compound; symmetry; case; method; result
In3Ga3As2Sb4; P3m1; -; HSE06; calculated occupied-unoccupied gap 0.029 eV
chalcopyrite silver thioaluminate; I-42d; Ge_S center, substituted fraction x = 1/16; HSE06; calculated occupied-unoccupied gap 1.139 eV
In5Ga2Sb7; I-4m2; Bi_Sb center (site 3 of 4), substituted fraction x = 1/14; HSE06; calculated occupied-unoccupied gap 0.171 eV
TiMoSTe3; P3m1; -; r²SCAN+rVV10; calculated occupied-unoccupied gap 0.058 eV
lithium rubidium molybdate; Cc; Pd_Li center, substituted fraction x = 1/4; HSE06; "calculated occupied-unoccupied gap 2.845 eV; net spin magnetisation per cell 1 μ_B; maximum local spin moment 0.686 μ_B"
In3Ga2AlAs6; Pm; Sn_As center (site 4 of 6), substituted fraction x = 1/24; HSE06; calculated occupied-unoccupied gap 0.000 eV
HfSn3S2Se6; Pm; -; rev-vdW-DF2; calculated occupied-unoccupied gap 0.000 eV
Cu2CdSiS4; Pmn21; Sn substituting for S (site 2 of 3), 1 in 16; HSE06; calculated occupied-unoccupied gap 0.761 eV
In6N3PAs2; Cm; -; MS-B86bl; calculated occupied-unoccupied gap 0.000 eV
Pb6STe5; P-1; Ga_Pb center (next to 1 S and 5 Te), substituted fraction x = 1/12; r²SCAN+SOC; calculated occupied-unoccupied gap 0.000 eV
tetragonal AgBGeO4; I-4; Zn incorporated on the B sublattice, substitution level 1/4; DD-r²SCANH; "calculated occupied-unoccupied gap 0.000 eV; net spin magnetisation per cell 1 μ_B; maximum local spin moment 0.130 μ_B"
BaSr2GaO4F; I4/mcm; Pb substituting for Ga, 1 in 4; PBEsol; calculated occupied-unoccupied gap 0.247 eV